Computed values

RuBiO4 (P21/c), (001) surface, 3.7 Å film
functional: PBEsol
remark: doubtful
density of states N(E) averaged over approximately EF ± 0.2 eV: 0.331 states/eV per atom

Bi4PtNi3Ti3 (Cm, no. 8)
functional: SevenNet-0+D3(BJ) (machine-learned potential)
E_form: -0.33 eV atom⁻¹

Sn3AsTe2 (C2/m, no. 12)
functional: PBEsol
Debye temperature from elastic constants: 197.0 K

Mo4S5SeTe2 (Pm, no. 6), neutral Li interstitial defect (Li_i), supercell size: 24 atoms, reference: pure elements
functional: HSE06+D3(BJ)
remark: doubtful: it includes the strain energy of another functional's geometry
defect formation energy: -1.22 eV

Mg3CaSr2 (P4/mmm, no. 123)
functional: HSE06
remark: doubtful: it includes the strain energy of another functional's geometry
E_form: -0.06 eV atom⁻¹

HP-Bi2O3 (P31c), Cd substituting for Bi (5-fold site), 6.25% Cd
functional: HSE06
calculated widest band gap in the vicinity of the Fermi level: 2.400 eV
calculated occupied-unoccupied gap: 0.000 eV
lab value: undoped Bi2O3 (α, monoclinic, P21/c): band gap 2.8 eV

AlPrH6 (11-20) (R-3m, no. 166), t_film = 15.7 Å
functional: PBEsol
surface energy σ: 0.58 J/m²

Ni2PdSi2 (P4/mbm, no. 127)
functional: LDA
remark: doubtful: it includes the strain energy of another functional's geometry
E_form: -0.60 eV atom⁻¹